an isolated pair of neutral Ar and Bi atoms, lowest electronic state found, relative to the separate atoms
functional: scalar-relativistic MP2
remark: not checked against measurements; lacks spin-orbit coupling, which matters here
interaction energy (2.8 Å apart): 0.703 eV
interaction energy (3 Å apart): 0.372 eV
interaction energy (3.25 Å apart): 0.156 eV
interaction energy (3.5 Å apart): 0.054 eV
interaction energy (3.75 Å apart): 0.009 eV

O vacancy in a stack of amorphous Al$_{2}$O$_{3}$ sandwiched between W(110) electrodes, with an excess of 6.2 O per nm², in amorphous Al$_{2}$O$_{3}$, 7.9 Å from the outermost electrode layer at interface 2, site with 3 Al nearest neighbours, areal density 8.8×10¹³ cm⁻²
functional: r²SCAN
remark: one site in one model; includes a wider rearrangement of the stack; a lone defect's would differ; not checked against measurements
formation energy at the electrode's Fermi level (against O2 molecules): 5.91 eV
scavenging energy to move this site's O into the electrode (negative if favourable) (between the electrode's inner atoms): 6.28 eV
energy to move this site's O to the nearer interface (negative if favourable): 1.81 eV

interstitial H at the (101)[010] symmetric tilt grain boundary in θ-CuAl2, 4.34 solute atoms per nm²
functional: LAK + Landauer transport
remark: the same calculation in r2SCAN missed its lab check on pure metals' clean boundaries; a lower structure of the clean boundary exists
specific resistance added to the clean boundary's: 0.305 fΩ m²
specific resistance: 0.983 fΩ m²
mean electron reflection probability: 48.5 %
Landauer conductance per area: 0.4934 ×10¹⁵ S/m²

beta-Si$_{3}$N$_{4}$ (0001) (clean surface), O atom (bonded to O, and to Si of the surface) of intact adsorbed O2, adsorbate coverage of 0.67 per nm²
functional: r2SCAN ΔSCF on r2SCAN+rVV10 geometries
remark: not checked against measurements; the surface is metastable, as it has a lower form; at best metastable, as a reacted form is lower
initial-state part of the O 1s shift (relative to O bonded to 2 H in gaseous H2O): 1.47 eV

gas-phase InH$_{2}$(AsH$_{3}$) fragmenting into InH(AsH$_{3}$) and atomic hydrogen
functional: CCSD(T)//ωB97X-D3(BJ)
remark: not checked against measurements
bond dissociation energy at 0 K: 1.48 eV

1T-HfS2 in P-3m1, Mg on Hf's site
functional: r2SCAN+rVV10
remark: this charge state isn't settled
Bader charge of the Mg atom (defect charge 0): 1.69 e
Bader charge of the Mg atom (defect charge -2): 1.70 e

SiO$_{2}$ on (001) silicon (model 3), O atom (bonded to 2 Si at 1.62 to 1.68 Å with an angle of 118°; 3.7 Å from the defect's centre; 0.5 Å into the Si from the interface) at a Si dangling bond (backed by three Si, a centre of the Pb family) with added F (charge 0; 0.5 Å into the Si from the interface) in a stack
functional: PBEsol ΔSCF on HSE06 geometries
remark: atoms' shifts narrowly missed their lab check; one small model of the interface
core-level O 1s binding-energy shift (relative to the same atom without the defect): -0.04 eV
initial-state part of the O 1s shift (relative to the same atom without the defect): -0.04 eV
final-state (screening) part of the O 1s shift (relative to the same atom without the defect): 0.00 eV

methylated a-SiO$_{2}$ representing SiOCH, with surface densities of 2.8 nm⁻² for Si-CH$_{3}$ and 1.4 nm⁻² for OH, reaction Ru(chd)(CO)3 → Ru(chd)(CO)2* + CO (Ru(chd)(CO)3 = tricarbonyl(1,3-cyclohexadiene)ruthenium) at a full inhibitor layer of acetic acid (bound by AcOH + OH* → C2H3O2* + H2O; 0.7 per nm²), 1.45 nm² of surface per supercell
functional: r2SCAN+rVV10
remark: not checked against measurements; an unconfirmed saddle; one patch of a glass that a learned potential made; the slab may have a lower form
transition-state energy (relative to the separated reactants): 0.94 eV
activation barrier (from the adsorbed state): 1.53 eV
shift of the transition-state energy by the inhibitor (inhibited less uninhibited surface, each at its best site): 0.02 eV

gas-phase dissociation TMDSO → (CH3)2SiHOSi(CH3)2 + H, parent molecule: 1,1,3,3-tetramethyldisiloxane
functional: B2GP-PLYP-D3(BJ)//ωB97X-D3(BJ)
remark: not checked against measurements
bond dissociation energy at 0 K: 3.93 eV

clean (001) surface of C54-type TiSi$_{2}$, reaction [C4H9O3P]H* + HfCl4 → [C4H9O3P]HfCl3* + HCl at a full inhibitor layer of butylphosphonic acid (bound by BuPO3H2 → PC4H10O3* + H*; 3.8 per nm²), 1.57 nm² of surface per supercell
functional: r2SCAN+rVV10
remark: the slab has a lower form
reacting H-Cl distance at the transition state: 1.33 Å
reacting Hf-O distance at the transition state: 2.13 Å
reacting O-H distance at the transition state: 1.70 Å
reacting Hf-Cl distance at the transition state: 2.77 Å

non-crystalline In–Ga–Zn oxide with [In]:[Ga]:[Zn] = 1:2:1, Ga atom (neighbours O at 1.84, 1.84 and 1.86 Å; H at 1.66 Å; nearest metal In at 3.01 Å; 1.66 Å from the defect) at an O vacancy holding one H (charge +1; as H on metal; the missing O was bonded to 1 In, 1 Ga and 1 Zn; nearest metals Ga at 1.8 Å, In at 2.1 Å, Zn at 2.5 Å, Ga at 2.8 Å and Zn at 3.4 Å)
functional: r2SCAN ΔSCF
remark: not checked against measurements; a learned potential made the glass; without the cell's charged background, about 0.2 eV higher per unit of positive charge
core-level Ga 2p binding-energy shift (relative to its element's mean in the defect-free film): 0.07 eV

pre-reactive complex in the gas-phase insertion reaction of Ta(CH$_{3}$)$_{3}$Cl$_{2}$ with SiH$_{2}$ to give Ta(SiH$_{2}$Cl)(CH$_{3}$)$_{3}$Cl, in the singlet electronic state
functional: ωB97M-V//ωB97X-D3(BJ)
remark: not checked against measurements
enthalpy at 298 K relative to the separated reactants: -70.8 kJ/mol

zinc-blende InP in F-43m, Ga on P's site, net spin 2 μB at charge 0 and 1 μB at charge -1
functional: HISS
remark: the spin is unsure; such values missed their lab check
relaxation energy (charge 0, from the geometry of charge -1): 0.28 eV
Huang Rhys factor (charge 0, from the geometry of charge -1): 18
effective phonon energy (charge 0, along the 0/-1 configuration coordinate): 14 meV
relaxation energy (charge -1, from the geometry of charge 0): 0.32 eV
Huang Rhys factor (charge -1, from the geometry of charge 0): 18
effective phonon energy (charge -1, along the 0/-1 configuration coordinate): 17 meV

antiparallel-stacked heterobilayer of SnS$_{2}$ atop GaSe with the stacking sequence AbbA BaC, stacking written from the bottom layer up, anion sites capitalized, lattice mismatch fully accommodated by strain
functional: r2SCAN+rVV10
remark: not checked against measurements
valence band maximum relative to the vacuum above (at 0.24 of the way from Γ to K): -6.122 eV
share of the valence band maximum on layer 1 from the bottom: 93 %
share of the valence band maximum on layer 2 from the bottom: 7 %
conduction band minimum relative to the vacuum above (at M): -5.274 eV
share of the conduction band minimum on layer 1 from the bottom: 2 %
share of the conduction band minimum on layer 2 from the bottom: 98 %

Fe_5/ML-MoS$_{2}$ (ML = monolayer), not reacted with the substrate
functional: rev-vdW-DF2
remark: the same calculation in r2SCAN+rVV10 missed its lab check; rests on an intact structure that is metastable against reacting with the surface; the flat form isn't level
energy of the heaped or upright form less the flat-lying form: -1.03 eV

SiCl3F adsorbed on Ni/Si-terminated NiSi(111)
functional: r2SCAN+rVV10//rev-vdW-DF2
remark: the same calculation in rev-vdW-DF2 missed its lab check
adsorption energy (negative if bound): -0.42 eV
formation energy (against HF(g), SiH4(g), HCl(g) and H2(g)): -4.28 eV